DFT results

r2SCAN+rVV10 predicts that the etch step (*O)2Si(OH)2 + H2O(g) → (*O)Si(OH)3 + *OH (H2O breaking the Si-O back bond, with a neighbouring group of the surface as the proton's relay) on a-SiO2 with 4.1 OH/nm² (starting geometry around one Si atom: Si-O bonds of 1.60, 1.63, 1.64 and 1.64 Å, in a cell of 1.45 nm²) (remark: one patch of a glass that a learned potential made; one site of one small amorphous model; the surface is metastable, as it has a lower form) has a ΔE_ZPE for the barrier measured from the adsorbed state of -0.10 eV, a ΔZPE of the transition state relative to the separated reactants of 0.00 eV, a change in zero-point energy on adsorption, before reaction of 0.1 eV and a zero-point energy correction to the reaction energy, from separated reactants to product of 0.07 eV. r2SCAN+rVV10 predicts that the etch step (*Si)2(*SiCl)Si• + NF3(g) → (*Si)2(*SiCl)SiF + NF2(g) (the dangling bond taking F from NF3) on Cl/Si(100)-(2×1) with Cl-Si-Si-Cl dimers (1.18 nm² slab model) has a zero-point vibrational energy (ZPVE) correction to the barrier height from the adsorbed state of -0.03 eV, a ΔZPE (separated reactants → TS) of -0.02 eV, a vibrational zero-point correction to ΔE_ads of the unreacted molecule of 0.01 eV and a ZPE correction to the reaction energy (separated reactants → separated products) of -0.03 eV. r2SCAN+rVV10 predicts that the etch step (*Ge)2(*GeH)Si(OH) + H2O(g) → (*Ge)2Si(OH)2 + *GeH2 (H2O breaking the Si-Ge dimer bond) on H-covered Si0.5Ge0.5(100) surface (2×1, 1 H on each dimer atom) (Si site with initial bond lengths Si-O 1.66 Å and Si-Ge 2.39, 2.39, 2.46 Å, breaking the 2.46 Å bond, 1.22 nm² cell) (remark: one random arrangement of the alloy) has a zero-point vibrational energy (ZPVE) correction to the barrier height from the adsorbed state of -0.03 eV, a ΔZPE (separated reactants → TS) of 0.06 eV, a vibrational zero-point correction to ΔE_ads of the unreacted molecule of 0.09 eV and a ZPE correction to the reaction energy (separated reactants → product) of 0.00 eV. r2SCAN+rVV10 predicts that the reaction N-H* + Sn(NMe2)4 → N-Sn(NMe2)3* + HNMe2 (first ligand exchange) on AlN(10-10) with NH2 on every surface Al and H on every surface N, one per atom (lateral cell area of 0.93 nm²) (remark: crowded by its periodic images) has a ZPE(TS) − ZPE(adsorbed state) of -0.10 eV and a ZPE(TS) − ZPE(separated reactants) of -0.09 eV. r2SCAN+rVV10 gives the reaction Si2H6(g) → Si2H5* + H* (dissociative adsorption) at the two atoms of one dimer (bare Ge and bare Ge) on otherwise Cl-covered Ge(001)-2×1 (2.56 nm² cell) a ZPE(TS) − ZPE(adsorbed state) of -0.05 eV, a ZPE(TS) − ZPE(separated reactants) of 0.00 eV, a zero-point vibrational contribution to ΔE_ads in the pre-reaction state of 0.05 eV and a zero-point energy correction to the reaction energy from the separated reactants to the product of 0.05 eV. r2SCAN+rVV10 gives the reaction H* + H* → H2(g) (recombinative desorption) at neighbouring atoms of two dimers in one row (Si-H and Si-H) on H-covered Si0.25Ge0.75(001)-2×1 (2.51 nm² cell) (remark: one random arrangement of the alloy) a ΔE_ZPE of activation of -0.10 eV and a zero-point energy correction to the reaction energy to the separated products of -0.15 eV. r2SCAN+rVV10 predicts that the reaction N (adatom) + Sb (top layer) → N (top layer) + Sb (adatom) (an adatom's exchange into the top layer) on GaSb(110) clean surface (lateral cell area of 1.58 nm²) (remark: other bonds change too) has a ΔE_ZPE of activation of -0.01 eV and a zero-point energy correction to the reaction energy of 0.01 eV.